Computed values

La₂ZnTi₂O₈ (lanthanum zinc titanium oxide) in P4̄m2, no. 115, electron transport
functional: r²SCAN + spin-orbit coupling
peak thermoelectric power factor per relaxation time at room temperature: 9.1 ×10¹⁰ W/(m K² s)
peak thermoelectric power factor per relaxation time at 600 K: 17 ×10¹⁰ W/(m K² s)
peak thermoelectric power factor per relaxation time at 900 K: 25 ×10¹⁰ W/(m K² s)

RbAg2FeV2O8 in P-3
functional: r²SCAN+U
√⟨u_c²⟩ of V at 298 K: 0.081 Å
rms thermal displacement of V atoms normal to the c axis at 298 K: 0.073 Å
√⟨u_c²⟩ of O at 298 K: 0.112 Å
rms thermal displacement of O atoms normal to the c axis at 298 K: 0.106 Å

CuScAs₂O₇ in C2, no. 5, electron transport
functional: r²SCAN + spin-orbit coupling
remark: The undoped crystal's own electrons and holes change the coefficient by 10 μV/K or more up to 10¹⁸ per cm³ at 600 K and up to 10¹⁹ at 900 K, and the second set's often at heavier doping and lower temperature too. Those values hang on the gap, and on giving electrons and holes the same relaxation time. r2SCAN usually makes a gap too narrow. HSE06 gives these bands a gap of 2.11 eV
peak thermoelectric power factor per relaxation time at room temperature: 2.8 ×10¹⁰ W/(m K² s)
peak thermoelectric power factor per relaxation time at 600 K: 7.8 ×10¹⁰ W/(m K² s)
peak thermoelectric power factor per relaxation time at 900 K: 14 ×10¹⁰ W/(m K² s)

Ba₃Er₄O₉ (barium erbium oxide) in R32, no. 155
functional: r2SCAN
stiffness matrix element C11: 203 GPa
stiffness matrix element C12: 88.1 GPa
stiffness matrix element C13: 60.4 GPa
stiffness matrix element C33: 228 GPa
stiffness matrix element C44: 44.3 GPa
stiffness matrix element C14: -5.8 GPa

BiSc₃Te₂ (bismuth scandium telluride) in I4/mmm, no. 139
functional: r2SCAN
ħω_p: 4.3 eV
rms Fermi velocity √⟨v_F²⟩: 0.54 ×10⁶ m/s
ω_log: 12 meV
λ-weighted rms phonon frequency √⟨ω²⟩: 14 meV
EPC constant λ × second moment of the phonon energy ⟨ω²⟩: 110 meV²
median phonon energy weighted by α²F(ω)/ω: 12 meV

UH₄C₈O₆ in P1̄, no. 2
functional: r²SCAN and r²SCAN+rVV10
static dielectric constant ε0: 5.1

Sn₂IF₃ in Cmcm, no. 63, hole-type charge carriers
functional: r²SCAN + spin-orbit coupling
600 K Seebeck coefficient when doped to 1e+18 carriers per cubic centimeter: 600 μV K⁻¹
600 K Seebeck coefficient when doped to 1e+19 carriers per cubic centimeter: 404 μV K⁻¹
600 K Seebeck coefficient when doped to 1e+20 carriers per cubic centimeter: 228 μV K⁻¹
600 K Seebeck coefficient when doped to 1e+21 carriers per cubic centimeter: 132 μV K⁻¹

KAs (potassium arsenide) in P2₁2₁2₁, no. 19
functional: r²SCAN+rVV10 and r²SCAN
largest longitudinal piezoelectric stress constant: 0.08 C/m2
maximum shear piezoelectric response d_shear: 14.9 pC/N
absolute value of the hydrostatic piezoelectric modulus dh: 0.0 pC/N
max. thickness-mode k²: 0.3 %
maximum thickness-shear electromechanical coupling coefficient k²: 2.1 %
maximum effective transverse piezoelectric stress constant of a clamped thin film: 0.22 C/m2

boron thiophosphate in I222, no. 23
functional: r²SCAN+rVV10
dω/dP of the highest-frequency phonon: 4.1 cm-1/GPa
mode Grüneisen parameter of the highest-frequency phonon: 0.07
γ_min for phonon modes with ω ≥ 50 cm-1: -0.06
bulk modulus (K): 13 GPa

CaAl₂C₂ (calcium aluminum carbide) in P3̄m1, no. 164
functional: r²SCAN + spin-orbit coupling
remark: The undoped crystal's own electrons and holes change the coefficient by 10 μV/K or more up to 10¹⁸ per cm³ at 900 K, and the second set's often at heavier doping and lower temperature too. Those values hang on the gap, and on giving electrons and holes the same relaxation time. r2SCAN usually makes a gap too narrow. HSE06 gives these bands a gap of 1.59 eV
600 K intrinsic carrier concentration: 2.8e+15 per cm³
900 K intrinsic carrier concentration: 2.1e+17 per cm³

SrAl2As2O7 in R32, at 600 K
functional: r2SCAN
median MFP of heat-carrying phonons: 9.1 nm
median phonon group velocity (heat-carrying modes): 2.7 km/s
median heat-carrier lifetime: 2.9 ps

BaTbAgTe₃ (barium terbium silver telluride) in Cmcm, no. 63
functional: r²SCAN and r²SCAN+rVV10
static dielectric constant ε0: 16.0